At the r2SCAN level, a neutral V_N center in Zr4GaN2 in P6_3/mmc shows a change of the net moment by a vacancy of 1.26 μB.
At the the study of doping limits (r²SCAN, against HSE06's band edges) level, CsZn4P3 in P4/mmm shows a n-type doping limit below the conduction-band bottom of -0.227 eV and a p-type doping limit above the valence-band top of -0.31 eV.
According to HSE06, Mg2AuBS4 in I-42m has a net moment of 0.00 μB per atom.
According to r²SCAN+rVV10, Ca3MoO6 in R-3 has a density-of-states mass of the electrons of 4.85 mₑ, a density-of-states mass of the holes of 14.37 mₑ, an electrons' least distance to the next band, among the states near their edge of 0.09 eV, an electron mass in the lightest direction of 2.25 mₑ, an electron mass in the heaviest direction of 2.79 mₑ and a distance from the electrons' edge to the other spin's of 0.00 eV.
According to optB86b-vdW, AlAsS3 in C2/m has an energy of formation of -0.63 eV per atom.
According to r2SCAN, alpha-BaZn2As2(111) surface in Pnma has a surface energy of 0.68 J/m².
At the r2SCAN level, Ti2Rh3Cu(10-14) surface in P-3m1 shows a surface energy of 2.23 J/m².
According to r2SCAN, Ag16Cu8AuO4(PO4)7 in P1 (remark: the magnetic order is undecided) has a net moment of 0.06 μB per atom.
At the PBEsol level, the (021) surface of Sc2Co3Ge5 in Cmc21 (no spin) shows a surface energy of 1.61 J/m².
At the r2SCAN level, Sc4Rh7Ge6 in Im-3m shows a shear modulus of 93 GPa and a Young's modulus of 235 GPa.
According to r2SCAN, a N_i center in ordered TiGe0.125Si0.875 in P-1 has a binding energy of one added N atom of -0.40 eV, a volume that one added N atom takes up of 6.0 Å³ and a change of the cell's net moment with one N atom added of 0.00 μB.
According to r²SCAN+rVV10, Li4Mg in R-3m has a volume of 21.0 Å³ per atom.
At the r2SCAN level, a neutral N vacancy in SrGaN in P4/nmm (N-rich) shows a defect formation energy of 1.47 eV.
According to HSE06, CuCdF4 in I4/mcm has a calculated least direct gap of 5.50 eV and a calculated band gap with spin-orbit coupling of 5.13 eV.
According to r²SCAN+rVV10, orthorhombic tin(II) tungstate(010) surface has a semilocal electron affinity of 3.84 eV and a semilocal ionisation energy of 5.16 eV.
According to r²SCAN+rVV10, Ag2BeSiTe4 in I-4 (remark: no self-trapped carrier was found) has a hole self-trapping energy of 0.00 eV.
At the r2SCAN level, double perovskite calcium magnesium tungstate shows a bulk modulus of 150 GPa.
According to r2SCAN, Mg16Cr7SbN24 in Pm (remark: the magnetic order is undecided) has a largest atomic moment of 0.92 μB and a magnetisation of 0.14 T.
According to r²SCAN+rVV10, Ba2HfO4(001) surface in I4/mmm has a semilocal electron affinity of 0.16 eV and a semilocal ionisation energy of 3.92 eV.
According to r²SCAN+rVV10, Hf4PbC3 in P6_3/mmc has a shear modulus of 124 GPa and a Young's modulus of 302 GPa.
According to HSE06, BiSbS3 in Pnma has a calculated band gap of 1.77 eV.
At the r2SCAN level, NaSr17Cu18P18 in P-3m1 shows a calculated band gap of 0.00 eV.
According to r2SCAN, Tl2GeS3 in P-1 has a shear modulus of 7 GPa and a Young's modulus of 19 GPa.
At the RPBE level, the (001) surface of LuYIr8B8 in P-4m2 shows an adsorption energy of C by RPBE of 2.63 eV.